DFT results

ordered AgBr0.5Cl0.5 [Cmmm, #65]
functional: WC
remark: doubtful: it includes the strain energy of another functional's geometry
formation energy referenced to the P42/mnm phases of AgCl and AgBr: 0.227 meV atom⁻¹